V11Co (Immm)
functional: HSE06
remark: doubtful: the average over energy may be far from the value at the Fermi level itself, and can even change the other way
density of states within about 0.4 eV of the Fermi level: 0.944 states/eV per atom